Calculated properties

* V_O + N near the interface of a-HfO2 on a-SiO2, 0.8 Å into the amorphous SiO2 from interface 1: hybrid DFT (HSE06) (remark: one site in one model; a nearby site is lower; a lower state of another sort isn't counted; not checked against measurements) binding energy of N relative to a free N atom (positive if bound), Fermi level at the VBM of amorphous HfO2 1.76 eV